First-principles data

According to PBEsol, monoclinic YInSc5N7 (Cm, #8) ((001)-plane biaxial strain: +2%) has an a-axis lattice constant of 10.88 Å, a b of 3.288 Å, a c of 9.550 Å, a density ρ of 5.145 g cm⁻³, an average nearest-neighbor distance of 2.226 Å and a shortest center-to-vertex distance in the Y coordination polyhedron of 2.336 Å. According to PBE, orthorhombic Hf2NS (Pmm2, #25) has an a-axis lattice constant of 3.129 Å, a b of 3.249 Å, a c of 5.811 Å, a density ρ of 11.33 g cm⁻³ and an average nearest-neighbor distance of 2.411 Å. At the PBEsol level, Na4Au3 (Cmmm) (+0.5% biaxial strain in the (001) plane) shows an a-axis lattice constant of 4.982 Å, a b of 20.11 Å, a c of 2.833 Å, a density ρ of 7.987 g cm⁻³, an average nearest-neighbor distance of 2.833 Å and a shortest center-to-vertex distance in the Au coordination polyhedron of 2.833 Å. According to PBEsol, hexagonal vanadium mononitride (VN) (P63/mmc, #194) ((0001)-plane biaxial strain: +1%) has an a-axis lattice constant of 2.770 Å, a c of 5.080 Å, a density ρ of 6.388 g cm⁻³, an average nearest-neighbor distance of 2.042 Å, a shortest center-to-vertex distance in the V coordination polyhedron of 2.042 Å and a longest V bond length in the first coordination shell of 2.042 Å. Measurements on unstrained VN (cubic, Fm-3m) find a density of 6.08 g/cm³ (theoretical density).